K3SrPu2O9 (space group Cm)
functional: DFT-r2SCAN
effective density of valence states at 300 K: 8.4e+20 per cm³
distance to the next valence band of its spin: 0.83 eV
distance to the valence top of the other spin: 1.14 eV

intermetallic LaCo9Ga4 (space group I4/mcm)
functional: DFT-r2SCAN
states at the Fermi level per eV per atom of its element (La 5d): 0.51
states at the Fermi level per eV per atom of its element (La 4f): 0.066
states at the Fermi level per eV per atom of its element (Co 3d): 0.98
states at the Fermi level per eV per atom of its element (Ga 4s): 0.038
states at the Fermi level per eV per atom of its element (Ga 4p): 0.36

intermetallic ScRhBi2 (space group P4/nmm)
functional: DFT-HSE06
sizes of the largest moments within atomic spheres (Rh): 0.30 μB

RaBiBS4 (space group C2/m)
functional: r2SCAN shifted to the HSE06 gap with spin–orbit coupling
calculated onset above band gap: 0.28 eV
onset of direct absorption at 10 per μm: 2.85 eV
direct absorption at 589 nm: 0.00 per μm
efficiency of an ideal solar cell 0.5 μm thick by direct absorption: 7.7 %

TaS4I (space group C2/c)
functional: r2SCAN+rVV10
states at the Fermi level: 0.079 per eV per atom

intermetallic BaScZn4 (space group P6/mmm)
functional: DFT-r2SCAN
states at the Fermi level: 0.46 per eV per atom

intermetallic CaAgTl (space group P-6m2)
functional: DFT-r2SCAN
permittivity at 633 nm (ε1): -11
permittivity at 633 nm (ε2): 15

intermetallic Zr2Ni3CuIn2 (space group P3m1)
functional: DFT-r2SCAN
interband ε2 (0.5 eV): 45
interband ε2 (0.75 eV): 41
interband ε2 (1 eV): 23
interband ε2 (1.25 eV): 17
interband ε2 (1.5 eV): 12
interband ε2 (2 eV): 18

C14H8N2O4 (space group Pc)
functional: r2SCAN+rVV10 shifted to the HSE06 gap
refractive index at long wavelengths: 1.88
electronic permittivity: 3.52
refractive index at 589 nm: 1.96
birefringence at long wavelengths: 0.434
birefringence at 589 nm: 0.499
Abbe number: 14

intermetallic BaSr2Mg2In2 (space group R-3m)
functional: DFT-r2SCAN
absorption of a small sphere in water (400 to 700 nm): 20 μm²/μm³
absorption of a small sphere in water (700 to 1350 nm): 5.1 μm²/μm³

CuGaTeSe (space group I212121)
functional: r2SCAN+rVV10
field gradient Vzz (Cu): -0.64 ×10²¹ V/m²
field gradient's asymmetry (Cu): 0.90
quadrupole coupling size (Cu): 3.40 MHz
highest NQR line (Cu): 1.92 MHz
field gradient Vzz (Ga): -1.20 ×10²¹ V/m²
field gradient's asymmetry (Ga): 0.75

yttrium rhodium silicide (Y2Rh3Si) (space group R-3m)
functional: DFT-r2SCAN
colour CIELAB (L*): 81
colour CIELAB (a*): 0.00
colour CIELAB (b*): 1
colour CIELAB (C*): 1

lanthanum palladium arsenide (La4Pd12As) (space group Im-3m)
functional: DFT-r2SCAN
nearest neighbours (Pd–As): 2.51 Å
nearest neighbours (Pd–Pd): 2.81 Å
nearest neighbours (La–Pd): 3.05 Å

RbTlSiSe3 (space group C2/m)
functional: r2SCAN+rVV10
energy of formation: -0.86 eV/atom

SrAg2AsS4 (space group I222)
functional: DFT-r2SCAN
electrons per atom (filled shells, Ag 4d): 9.8
band centre from the Fermi level (filled shells, Ag 4d): -4.36 eV
electrons per atom (filled shells, As 4s): 1.7
band centre from the Fermi level (filled shells, As 4s): -12.06 eV
electrons per atom (filled shells, As 4p): 2.6
electrons per atom (filled shells, S 3p): 4.8

intermetallic ScAg2Bi (space group P4/mmm)
functional: DFT-r2SCAN
width of hyperbolic range: 0.00 eV
mean interband ε2 from 800 to 2500 nm: 27

Ca6PoSe5 (space group C2/m)
functional: r2SCAN+rVV10
field gradient Vzz (Po): -1.01 ×10²¹ V/m²
field gradient's asymmetry (Po): 0.05

BaZnAlGe2 (space group I-4m2)
functional: DFT-r2SCAN
quadrupole coupling size (Zn): 1.23 MHz
highest NQR line (Zn): 0.369 MHz
field gradient Vzz (Al): -0.16 ×10²¹ V/m²
field gradient's asymmetry (Al): 0.00
quadrupole coupling size (Al): 0.554 MHz
highest NQR line (Al): 0.166 MHz

Zn2(TeO3)Br2 (space group Pccn)
functional: r2SCAN with spin–orbit coupling
r2SCAN gap with the coupling: 3.68 eV

sodium phosphate dibasic (space group P21)
functional: DFT-r2SCAN
mean Bader basin volume (Na): 8.5 Å³
mean Bader basin volume (H): 1.3 Å³
mean Bader basin volume (P): 2.9 Å³
mean Bader basin volume (O): 17.3 Å³

sodium vanadium fluoride (Na6VF12) (space group P-1)
functional: DFT-r2SCAN
mean Bader charge (Na): 0.90 e
mean Bader charge (V): 2.63 e
mean Bader charge (F): -0.67 e

gallium monoxide (space group Imm2)
functional: DFT-r2SCAN
distance to the next valence band: 1.72 eV

BaMnS2 (space group Pnma)
functional: r2SCAN+rVV10
quadrupole coupling size (Mn): 12.6 MHz
highest NQR line (Mn): 3.56 MHz

NiTi2(PO4)3 (space group R-3c)
functional: r2SCAN+U
energy above hull: 28 meV/atom
density: 3.35 g/cm³